Calculated properties

formula, space group, system, theory, remark, result
gaseous ZrHF, -, name: fluorohydridozirconium, binary-encounter-Bethe (BEB) theory on G0W0 levels//ωB97X-D3(BJ), not checked against measurements, electron-impact total ionization cross section (TICS) at 50 eV 7.28 Å²; electron-impact total ionization cross section (TICS) at 70 eV 7.46 Å²; electron-impact total ionization cross section (TICS) at 100 eV 7.17 Å²; electron-impact total ionization cross section (TICS) at 200 eV 5.70 Å²; electron-impact total ionization cross section (TICS) at 500 eV 3.40 Å²; electron-impact total ionization cross section (TICS) at 1000 eV 2.08 Å²
am-HfO2 with a surface OH concentration of 6.7 per nm², -, "C atom (in C7H11HfN; bonded to 3 H and N; one of 2 alike) of the adsorbed product of the step O-H* + O-Hf(C5H5)(NMe2)2* → (O)2Hf(C5H5)(NMe2)* + HNMe2 (earlier: HfCp(NMe2)3 binds at O-H and loses NMe2 as HNMe2), coverage 0.84 per nm²", HSE06 ΔSCF on r2SCAN+rVV10 geometries, "its lab check passed, but had no case like this; one small patch, and a learned potential made the glass; the product may have lower forms", "C 1s core-level binding energy (CLBE, from the surface's pre-adsorption vacuum level, aligned to one measured peak) 289.82 eV"
N replacing O near the interface of an amorphous Al2O3 layer on amorphous InGa3Zn2O8, -, "5.2 Å into the amorphous Al2O3 from interface 1, at a site bonded to 4 Al", HSE06, one site in one model, "net spin magnetic moment in charge state 0 1 Bohr magnetons; minimum bond length at the N atom (N–Al bond), charge state 0 1.845 angstrom; net atomic charge on the N atom from IAO population analysis, charge state 0 -0.75 e; Hirshfeld spin on the main spin-bearing atom, N, q = 0 0.76 Bohr magnetons"
HF-assisted oxidation by H2O2 in water of the Si-Ge bond in a SiH(GeH3)2-GeH3 cluster representing SiGe, -, "3 further explicit waters, etchant at 1 mol/L, its parts already together, multistep oxidation", ωB97M-V/SMD//B3LYP-D4, this method missed its lab check; the change with temperature is unreliable; ωB97M-V's barriers for Ge and SiGe are far above those from measured etch rates, "ΔG‡ at 80 °C (maximum rise in G from the reactants or any prior minimum) 148.6 kJ mol⁻¹; log10 k (Eyring, per bond, k in s⁻¹, 80 °C, 1 M preassociated etchant) -9.1"
interstitial hydrogen in amorphous indium tungsten zinc oxide (In:W:Zn = 3:1:2), -, mean over samples, HISS + transition-state theory with r2SCAN prefactors, "a learned potential made the glass; the activation energy is too high, to judge by measurements on In-Ga-Zn oxides", "log10 defect diffusivity (cm²/s), 100 °C, E_F at conduction band minimum, trapping at q = -1 -29.0; log10 defect diffusivity (cm²/s), 200 °C, E_F at conduction band minimum, trapping at q = -1 -23.1; log10 defect diffusivity (cm²/s), 300 °C, E_F at conduction band minimum, trapping at q = -1 -19.2; log10 defect diffusivity (cm²/s), 400 °C, E_F at conduction band minimum, trapping at q = -1 -16.5"
"2H-WS2:Tc (P63/mmc, [Tc] = 7.7×10²⁰ cm⁻³, 4.17% of W sites)", -, "bulk layered crystal, periodic array of neutral dopants, at the undoped r2SCAN+rVV10 lattice, site symmetry mm2, no spin-orbit coupling", LAK on r2SCAN+rVV10 geometries, "not checked against measurements; another form is close in energy, and other methods may prefer it", "calculated majority-spin in-gap impurity band centroid above the valence band edge 0.62 eV; calculated E_bottom(in-gap impurity band, majority spin) − E_V 0.46 eV; calculated in-gap IB maximum, E_max − E_v (majority spin) 0.69 eV; majority-spin in-gap impurity band (IB) filling factor 100 %; Tc-projected weight of the in-gap impurity band (majority spin) 32 %; proportion of the impurity-induced majority-spin gap states on the technetium atom's nearest neighbours 16 %"
Al1 Sc1, #221, "Si diffusing by the vacancy mechanism, on Al's site, paired with a vacancy of Al", r2SCAN, "this method missed its lab check; the whole cell distorts, so it may depend on the cell's size; an upper bound", Q at fixed vacancy concentration 2.48 eV
"amorphous multicomponent oxide with In, Ga and Zn cations in a mole ratio of 5:1:3", -, "O atom (bonded to 1 Ga and 2 Zn; to 1 In, 1 Ga and 1 Zn without the defect; 2.71 Å from the defect) at interstitial H (charge -1; as a hydroxyl; nearest metals Zn at 2.3 Å, Zn at 2.4 Å, In at 2.5 Å, Zn at 2.7 Å and Ga at 2.8 Å)", LAK on r2SCAN geometries, "such values missed their lab check; a learned potential made the glass; the structure isn't a minimum in HSE06; it may ionize in a larger cell; metals trap two of the electrons, and in HSE06 such forms are almost never as stable as charge +1; includes a lasting rearrangement of the glass", ¹⁷O quadrupole coupling C_Q (eQV_zz/h) 3.68 MHz